Computed values

| compound | system | method | remark | log10 of the backward rate constant in s⁻¹ (300 °C, per site at unit coverages) |
|---|---|---|---|---|
| dissociation of adsorbed CH3N(CH)CH3 into adsorbed CH3N(C)CH3 and H on Co(0001) | - | harmonic transition-state theory on r²SCAN+rVV10//rev-vdW-DF2 | the same calculation in rev-vdW-DF2 missed its lab check on barriers | 6.5 |
| the reaction CHC(C)O* → CCO* + CH* on Rh(211) precovered with 16.9 O per nm² | 1.07 nm² cell | harmonic transition-state theory on optB88-vdW//rev-vdW-DF2 | the same calculation in rev-vdW-DF2 missed its lab check on clean surfaces' barriers; the surface itself rearranges; an adsorbed state may be short-lived; the layer rearranges into a lower form than its reference; the layer has a lower arrangement that the search missed; the layer rearranges into a higher form than its reference, and a lower one may exist; may include a further rebuilding of the surface; the layer is metastable | 1.6 |
| reaction Ru(EtCp)(dmpd)* + O* → Ru(CH3C(CH)CHC(CH2)CH3)(EtCp)* + OH* on Ru(0001) | dmpd: 2,4-dimethylpentadienyl | harmonic transition-state theory on RPBE//rev-vdW-DF2 | - | -8.6 |
| Si2H6* + F* → SiH3SiH2* + HF* over Mo(110) at an F precoverage of 7.1 per nm² | surface cell area 1.12 nm² | harmonic transition-state theory on r²SCAN+rVV10//rev-vdW-DF2 | the same calculation in rev-vdW-DF2 missed its lab check on clean surfaces' barriers; the layer rearranges into a higher form than its reference, and a lower one may exist; an adsorbed state may be short-lived; an adsorbate has partly split | -1.4 |